Calculated properties

DFT-HSE06 predicts that ScHfPtPd [F-43m] (remark: doubtful: it includes the strain energy of another functional's geometry) has a formation energy of -1.08 eV per atom.
DFT (LDA) predicts that CrTaAs2 [P-3m1] (remark: doubtful: it includes the strain energy of another functional's geometry) has a formation energy of -0.22 eV per atom.
DFT (LDA) gives CaCu₂Sn₂ [C2/m] a formation energy of -0.33 eV per atom.
r2SCAN+SOC predicts that Ta2NbB4 [Immm] has a formation energy of -0.84 eV per atom.
DFT-HSE06 predicts that TaNbW₂C₂ [P3m1] (remark: doubtful: it includes the strain energy of another functional's geometry) has a formation energy of -0.40 eV per atom.
DFT-HSE06 predicts that Cu3VS4 [P-43m] has a formation energy of -0.56 eV per atom.
DFT (LDA) gives TaPt2Se2S3Te [Cm] (remark: doubtful: it includes the strain energy of another functional's geometry) a formation energy of -0.55 eV per atom.
TPSS gives Ca₂La₄Mn₂ON [I4/mmm] (remark: doubtful: it includes the strain energy of another functional's geometry) a formation energy of -0.64 eV per atom.
optB88-vdW predicts that CaCo₂SiSb [I4mm] (remark: doubtful: it includes the strain energy of another functional's geometry) has a formation energy of -0.48 eV per atom.
DFT-r2SCAN gives Ba₃Mg₂ [P3̄m1] a formation energy of 0.03 eV per atom.
SevenNet-l3i5 (machine-learned potential) gives ZrTi₂C [Cmmm] a formation energy of -0.52 eV per atom.
DFT-r2SCAN predicts that LaTaAsO [P4/nmm] has a formation energy of -2.10 eV per atom.
vdW-DF3-opt1 gives CsBeAs [P4/nmm] a formation energy of -0.40 eV per atom.
RPA@r2SCAN gives LaPdAs [F4̄3m] a formation energy of -1.14 eV per atom.
DFT-HSE06 predicts that FeB₂ [Pmmn] has a formation energy of 0.16 eV per atom.
DFT-HSE06 gives CsKSe [P4/nmm] a formation energy of -1.18 eV per atom.